First-principles data

## HfO2 (001) [P42/nmc]/GaP (100) [F-43m] junction
r2SCAN+rVV10 with HSE06 band edges results
valence band step from GaP to HfO2: -3.58 eV
conduction band step from GaP to HfO2: 0.51 eV